DFT-HSE06 gives a Bi_{Te} center in zinc blende cadmium telluride (remark: spin-orbit coupling matters here, and is left out; not checked against measurements) a (+1/0) defect level above the top of the valence band of 0.14 eV, a (+1/0) defect level below the bottom of the conduction band of 1.44 eV, a (0/-1) defect level above the top of the valence band of 0.60 eV and a (0/-1) defect level below the bottom of the conduction band of 0.98 eV. As measured, CdTe (F-43m) has a defect level above the valence band of 0.3 eV (single crystal, for Bi, acceptor, presumed Bi on Te site) and a defect level above the valence band of 0.3 eV (single crystal, for Bi, acceptor, presumed Te site).
rev-vdW-DF2 gives HfH(NH2) adsorbed on HfN(100) exposing both Hf and N atoms (remark: this method missed its lab check) an energy of formation from Hf(s) and NH3(g) of -1.22 eV.
r2SCAN+rVV10 gives the reaction SiCl3* → SiCl2* + Cl* (decomposition of an adsorbed fragment; the group's Cl moves to a surface Si atom that is two bonds from its site, and its Si atom bonds to a surface Si atom that is bonded to its site) at two neighbouring rebonded atoms at a step's foot (Si-SiCl3 and Si-Cl) on 2×1-reconstructed Si(001) with rebonded SB steps and no spectator adsorbates (in-plane supercell area 4.73 nm²) (remark: a bare dimer is flat rather than buckled in some state; its electronic state is in doubt; the steps were kept buckled, though a level form with spins is lower in some methods) a zero-point correction to the activation barrier of -0.02 eV and a ΔE_ZPE of the reaction of 0.01 eV.
rev-vdW-DF2 gives an ordered monolayer of the carboxylic acid C19H38O2 (R-COOH → RCOO* + H*, R = octadecyl, H* on a surface anion) on clean (0001) facet of α-phase Al2O3 (molecular coverage 2.56 nm⁻², 1 per periodic cell) an average number of bonds to the surface of 2 per molecule and an avg. bond length, adsorbate O to substrate Al of 1.88 angstrom.
DFT-r2SCAN gives one B atom captured by the Mo monovacancy in MoN (molybdenum mononitride) [Pnma] (B uptake from B2H6 with H2 evolution, at a site bordered by 3 N, counting the cost of creating the vacancy by moving one Mo to its elemental phase) (remark: not checked against measurements; the defect's cell may have distorted, which slightly raises its energy) an energy of solution ΔE_sol (ZPE not included) of 1.84 eV and a ZPE-corrected solution energy of 1.55 eV.
PBEsol on rescaled r2SCAN geometries gives a B_{i} center in Mo3Al [Pm-3n] (in equilibrium with B2H6 and H2 at 1 bar each, compound phases excluded) (remark: not checked against measurements) a log₁₀ solubility of B (B/host atomic ratio) at 100 °C of -26.1, a log₁₀ solubility of B (B/host atomic ratio) at 400 °C of -11.9 and a log₁₀ solubility of B (B/host atomic ratio) at 800 °C of -5.3.
r2SCAN+rVV10 gives one Nb atom on free-standing monolayer GaSe with one Se vacancy in the upper face (remark: this method missed its lab check) a −ΔE_ads at the most stable site, relative to the free atom of 5.77 eV, an energy at the penetration transition state, referenced to the free atom of -2.10 eV, a most favorable site energy measured from bulk niobium of 1.00 eV, an energy of the penetration transition state referenced to bulk Nb of 4.66 eV, an energy at the most stable site relative to an adatom on the pristine sheet of -4.46 eV and an energy at the top of the pass-through path measured from the adatom state on the pristine monolayer of -0.79 eV.
DFT-r2SCAN gives a Ga atom (bonded to 4 O; 3.18 Å from the defect) at an O vacancy (charge +2; the missing O was bonded to 3 In; nearest metals In at 2.1 Å, In at 2.2 Å, In at 2.4 Å, Ga at 3.2 Å and In at 3.3 Å) in amorphous InGaZnO4 (remark: such values missed their lab check; a learned potential made the glass; the sign means little, as η is near 1) a C_Q (e²qQ/h) of ⁷¹Ga of -14.6 MHz and a quadrupolar asymmetry parameter ηQ of 0.92.
ωB97X-D3(BJ) gives an intermediate of the gas-phase protolysis Ti(N(CH3)2)3Cp + HCOOH → Ti(N(CH3)2)2(HCOO)Cp + HN(CH3)2 (singlet state, with the old Ti-N and the new H-N as its only reacting bonds) a hydrogen–nitrogen distance for the bond that the reaction forms of 1.07 angstrom and a Mayer bond index of the H-N bond that the reaction creates of 0.76.
PW6B95-D3(BJ)//ωB97X-D3(BJ) predicts that the gas-phase ligand exchange SiCl(CH3)3 + SiCl(CH3)3 → SiCl2(CH3)2 + Si(CH3)4 (remark: not checked against measurements; one step's saddle wasn't found in DFT) has a TS enthalpy at 298 K relative to separated reactants (singlet pathway, step 1 of 2) of 222.2 kJ mol⁻¹.
ωB97M-V/SMD//B3LYP-D4 predicts that HBr attack on a Cd(OH)(H2O)2-SeH cluster representing CdSe with Cd–Se bond rupture in aqueous medium (pathway with the new ligand coordinating to the metal first, 3 additional explicit waters, preformed etchant complex at 1 mol/L) (remark: this method missed its lab check; the metal has fewer neighbors than in many solids, so may react far more easily than its film; the metal may hold too few waters; ωB97M-V's barriers on metals are below measured ones) has an electronic part (gas phase) of the Gibbs activation barrier at 25 °C of 115.3 kJ mol⁻¹, an implicit solvation term in ΔG‡ (25 °C) of -61.2 kJ mol⁻¹, a ΔZPE term of the free-energy barrier ΔG‡ at 25 °C of -5.0 kJ mol⁻¹, a thermal correction to ΔH‡ at 25 °C (ZPE not included) of 0.6 kJ mol⁻¹ and a contribution of the entropy of activation to ΔG‡ at 25 °C (−TΔS‡) of -1.2 kJ mol⁻¹.
DFT-PBEsol predicts that diffusion of Ti through the fcc Rh lattice (remark: the same calculation in r2SCAN missed its lab check) has a diffusion barrier of the Ti_RhV_Rh pair of 2.11 eV.
rev-vdW-DF2 predicts that Al(CH3CH(CH2)CH3)2(dmap) adsorbed on Al-terminated Ni2Al3(10-11) (dmap: 1-dimethylamino-2-propoxide) (remark: this method missed its lab check on binding energies) has a harmonic Gibbs free energy of adsorption at 10 Pa and 200 °C of -0.46 eV, a harmonic Gibbs free energy of adsorption at 10 Pa and 300 °C of -0.15 eV and a harmonic Gibbs free energy of adsorption at 10 Pa and 400 °C of 0.17 eV.
DFT-HSE06 predicts that a Ga atom (bonded to 3 N at 1.95 to 2.00 Å; 1.9 Å from the defect's centre; 0.9 Å into the GaN from the interface at the Ga face (0001) of GaN) at an N vacancy (charge 0; spin moment 1 μB; 1.6 Å into the GaN from the interface at the Ga face (0001) of GaN) in a stack of pseudomorphic Al0.25Ga0.75N/GaN(0001) (remark: one small model of the interface; the alloy is an ordered stand-in) has an IAO partial charge on Ga in the ground state of 0.62 e.
DFT-HSE06 gives V_As near the HfO2/GaAs(001) interface (Ga-terminated GaAs) (d = 1.8 Å from interface 1 on the GaAs side, upper GaAs (001) face with cation termination contacting HfO2, 4×Ga coordination) (remark: one site in one model; this method missed its lab check; includes rebonding) a trap energy ET − Ev in GaAs band-edge reference, vertical transition +1 → 0 of 1.21 eV, a structural relaxation energy after vertical charging, q = +1 to q = 0 of 0.33 eV, a trap energy ET − Ev in GaAs band-edge reference, vertical transition 0 → +1 of 0.37 eV, a structural relaxation energy after vertical charging, q = 0 to q = +1 of 0.51 eV and a ΔQ (+1/0) of 15.1 amu^½ Å.
PBEsol ΔSCF on HSE06 geometries gives a Si atom (bonded to 2 O at 1.62 to 1.66 Å and 2 Si at 2.37 to 2.42 Å; 3.8 Å from the defect's centre; 2.1 Å into the Si from the interface) at a Si vacancy (charge -1; spin moment 1 μB; 2.1 Å into the Si from the interface) in a stack of SiO2/Si(001) stack under +1.5% biaxial strain (tensile) (remark: atoms' shifts narrowly missed their lab check; one small model of the interface; atoms move off their sites; the frozen core made Si's shifts 12% too large in test molecules) a Si 2p binding-energy shift excluding final-state screening, vs. the same atom with no defect of 0.18 eV and a contribution of final-state screening to the silicon 2p XPS shift compared with the same atom without the defect of 0.29 eV.
DFT-r2SCAN predicts that a Re_{Mo} center in 2H-molybdenum(IV) sulfide [P63/mmc] (total spin moment of 0 μB in the +1 charge state and 1 μB in the 0 charge state) (remark: from an extrapolated curve; such barriers missed their lab check, and real ones can be far lower) has a ΔEb for electron capture, q = +1 (classical, from potential energy curves along the configuration coordinate) of 0.04 eV.
optB88-vdW//rev-vdW-DF2 gives the decomposition of CH3CCCCH2* to CH3CC* + CH2C* on AlCl-covered Al/Rh-terminated RhAl(110) at 4.9 AlCl/nm² (slab cell with a surface area of 1.01 nm²) (remark: the same calculation in rev-vdW-DF2 missed its lab check on clean surfaces' barriers; an adsorbed state may be short-lived) a transition-state energy relative to the adsorbed reactant of 1.13 eV.
ωB97M-V/SMD//B3LYP-D4 gives the first intermediate in the aqueous cleavage of the Ta-O bond of TaO(OH)2-OTaO(OH)2 (a cluster model of Ta2O5) by HF (6 further explicit waters, etchant at 1 mol/L, a path on which the metal first binds the new group; at this point: with the bond whole and a new group other than water on the metal) a Wiberg bond index of the Ta–O bond to the leaving group of 0.92, a central Ta atomic charge (IAO) of 2.03 e, a charge of the departing O atom in the intrinsic atomic orbital basis of -0.79 e and a bond order (Wiberg) of the new Ta–F linkage of 0.62.
HSE06 on r2SCAN geometries gives an In atom (with a share of the trapped electrons; neighbours O at 2.10, 2.11, 2.23 and 2.25 Å; nearest metal In at 2.88 Å; 2.35 Å from the defect) at an O vacancy with one H 2.5 Å away (charge -1; as H on metal; the missing O was bonded to 3 In; the metals nearest to the vacant site are In at 1.9 Å, In at 2.2 Å, In at 2.4 Å, In at 2.5 Å and Ga at 3.6 Å) in amorphous phase of In-Ga-Zn-O with 5:1:6 cation stoichiometry (remark: such values missed their lab check, which had only other elements; a learned potential made the glass; it may ionize in a larger cell; metals trap two of the electrons, and in HSE06 such forms are almost never as stable as charge +1; includes a lasting rearrangement of the glass) a ¹¹⁵In C_Q of 281 MHz and a quadrupolar asymmetry parameter ηQ of 0.43.
TASK on r2SCAN geometries predicts that AlP:Se (F-43m, N_Se = 7.6×10²⁰ cm⁻³, 3.12% of P sites) (periodic dopants in the neutral charge state, lattice vectors of the r2SCAN-relaxed undoped host, spin-orbit effects omitted) (remark: not checked against measurements) has a v_doped/v_undoped (band velocity at the Fermi surface, supercell folding corrected) of 1.02, an unfolded spectral weight at the Fermi wave vector kF of 89 %, a selenium admixture in the band at the Fermi energy of 2.8 % and a wavefunction weight of the undoped band on the replaced atom at kF of 1.6 %.
DFT-r2SCAN gives an O atom (bonded to 3 In; 2.52 Å from the defect) at an O vacancy with one H 2.8 Å away (charge -1; as H on metal; the missing O was bonded to 3 In and 1 Ga; the metals nearest to the vacant site are Ga at 1.4 Å, In at 2.0 Å, In at 2.5 Å, In at 3.6 Å and Ga at 3.9 Å) in amorphous phase of In-Ga-Zn-O with 3:1:1 cation stoichiometry (remark: such values missed their lab check; a learned potential made the glass; metals trap two of the electrons, and in HSE06 such forms are almost never as stable as charge +1) a ¹⁷O quadrupolar coupling constant C_Q of 4.59 MHz and a quadrupolar asymmetry parameter ηQ of 0.66.
r2SCAN+rVV10 gives ZrCp(NMe2)3 adsorbed on the bare W(110) surface (molecular adsorption, coverage 0.88 nm⁻²) (remark: partly dissociated, with a bond stretched by over 18%) a shortest interfacial Zr-W bond, adsorbate Zr to substrate W of 2.96 angstrom, a shortest interfacial C-W bond, adsorbate C to substrate W of 2.13 angstrom, a maximum change in Zr–C bond length upon adsorption of 2.023 angstrom and a maximum change in Zr–N bond length upon adsorption of 0.145 angstrom.
rev-vdW-DF2//r2SCAN+rVV10 predicts that the removal of one surface atom as SiCl4(g) on reorganized amorphous SiO2 surface with free OH sites after HCl adsorption to a coverage of 4.1 nm⁻² (1.45 nm² slab cell) (remark: not checked against measurements; a rebuilt layer, which a real surface needn't reach; an upper bound; one patch of a glass that a learned potential made) has a ΔE_removal at the most favorable site found, with any ligands drawn from the surface of 1.29 eV.